AM05 predicts that monoclinic LuScTaNbO8 in #3 (remark: doubtful) has an orientationally averaged effective hole mass (harmonic average) of 2.869 m_0.